DFT results

formula, space group, case, functional, calculated widest DOS gap near the Fermi level EF [eV], calculated E_LUMO − E_HOMO [eV]
Tl4ZrTe4, C2/m, "neutral O interstitial, 27-atom cell", HSE06, 1.448, 1.448